| Formula | Space group | Case | Theory | Remark | Result |
|---|---|---|---|---|---|
| Al5Ga2P7 | #160 | substitutional Si impurity at the P site (site 5 of 7), site fraction 1/21 | hybrid DFT (HSE06) | doubtful: it includes the strain energy of another functional's geometry | energy of substitution 3.1 eV |
| rock-salt ScSe | Fm-3m | Re substituting for Sc, 6.25% Re | DFT (LDA) | - | D(E) averaged from about 0.4 eV below to about 0.4 eV above E_F 0.594 states/eV per atom |